K3NaCo2Cl8 in P-3m1
functional: r²SCAN+U+rVV10
in-plane (ab) hole effective mass: 17 mₑ
c-axis hole effective mass: 46 mₑ